| Compound | Space group | Functional | Remark | Formation energy referenced to the Fm-3m phases of Cd6SnO8 and Zn6SnO8 [meV per atom] |
|---|---|---|---|---|
| Zn5CdSnO8 | Immm | AM05 | doubtful: the cell and its end members may not have kept one structure | 27.48 |